First-principles data

With r²SCAN, we obtain for Ni on the Ru site (Ni_Ru) in Ca2Ir3RuSi4 in P-4m2 (1/4 substitution) an a-axis length of 4.114 Å, a length of lattice vector c of 9.846 Å, an average of the 4 shortest interatomic distances from the doping site of 2.399 Å and a change in cell volume per atom of -0.584 %.

Calculations on Ni on the Nb site (Ni_Nb) in Au2Nb in P6/mmm (1/9 substitution) with r²SCAN yield an a-axis length of 4.658 Å, a length of lattice vector c of 2.730 Å, an average of the 14 shortest interatomic distances from the doping site of 2.967 Å and a change in cell volume per atom of -0.620 %.

With r²SCAN, we obtain for Ti on the Sc site (Ti_Sc) in C15 Ni2Sc (1/8 substitution) an a-axis length of 6.829 Å, an average of the 16 shortest interatomic distances from the doping site of 2.833 Å and a change in cell volume per atom of -1.120 %.

With r²SCAN, we obtain for Ti on the Zr site (Ti_Zr) (11-fold site) in Hf2Zr7 in P-62m (1/21 substitution) an a-axis length of 8.705 Å, a length of lattice vector c of 3.142 Å, an average of the 11 shortest interatomic distances from the doping site of 3.105 Å and a change in cell volume per atom of -0.840 %.

Calculations on Si substituting for Ga (site 2 of 3) in In4Ga3AlSb8 in Cm (1 in 6) with r²SCAN yield an a-axis length of 29.39 Å, a length of lattice vector b of 4.524 Å, a length of lattice vector c of 7.779 Å, an average of the 4 shortest interatomic distances from the doping site of 2.677 Å and a change in cell volume per atom of 0.353 %.

Calculations on As2In3P in P3m1 with r²SCAN yield an a-axis length of 4.262 Å and a length of lattice vector c of 21.02 Å.

With r²SCAN, we obtain for ordered ZnS0.4Te0.6 in I-4m2 an a-axis length of 4.142 Å and a length of lattice vector c of 28.78 Å.

With r²SCAN, we obtain for CoFe3Ni8 in Cmmm an a-axis length of 4.951 Å, a length of lattice vector b of 14.86 Å and a length of lattice vector c of 3.542 Å.

Calculations on Pb3SeSnTe3 in R3m with r²SCAN yield an a-axis length of 9.055 Å and a length of lattice vector c of 44.40 Å.

Calculations on K on the Bi site (K_Bi) in Bi2GeTe4 in R-3m (1/8 substitution) with r2SCAN+rVV10 yield an a-axis length of 4.311 Å, a length of lattice vector c of 41.98 Å, an average of the 6 shortest interatomic distances from the doping site of 3.305 Å and a change in cell volume per atom of -1.054 %.

With HSE, we obtain for C on the B site (C_B) in B2Li2S5 in Cmcm (1/8 substitution) an a-axis length of 15.87 Å, a length of lattice vector b of 6.525 Å, a length of lattice vector c of 6.944 Å, an average of the 3 shortest interatomic distances from the doping site of 1.730 Å and a change in cell volume per atom of -0.681 %.

Calculations on Ge on the Al site (Ge_Al) in Al3As6GaIn2 in P31m (1/9 substitution) with r²SCAN yield an a-axis length of 7.135 Å, a length of lattice vector c of 6.742 Å, an average of the 4 shortest interatomic distances from the doping site of 2.556 Å and a change in cell volume per atom of 0.788 %.

Calculations on Sb on the Bi site (Sb_Bi) (site 2 of 2) in Ba8Bi5Te in I-4 (1/10 substitution) with r²SCAN yield an a-axis length of 10.64 Å, a length of lattice vector c of 10.64 Å, an average of the 8 shortest interatomic distances from the doping site of 3.655 Å and a change in cell volume per atom of -0.360 %.

Calculations on Zn on the Ga site (Zn_Ga) in CGaNb2 MAX phase in P63/mmc (1/8 substitution) with r²SCAN yield an a-axis length of 3.138 Å, a length of lattice vector c of 13.57 Å, an average of the 12 shortest interatomic distances from the doping site of 2.987 Å and a change in cell volume per atom of 0.059 %.

Calculations on Ag3Cu5 in Cmmm with r²SCAN yield an a-axis length of 7.513 Å, a length of lattice vector b of 7.687 Å, a length of lattice vector c of 3.800 Å, a crystallographic density Dx of 9.706 g/cm^3, a mean nearest-neighbor separation of 2.642 Å and an average distance d_avg from Ag to the 12 nearest atoms of 2.696 Å.

Calculations on Zn on the N site (Zn_N) in BC4CuN4 in P-43m (1/16 substitution) with HSE yield an a-axis length of 5.510 Å, a mean separation between the doped site and its nearest neighbour (NN) of 1.882 Å and a change in cell volume per atom of 3.935 %.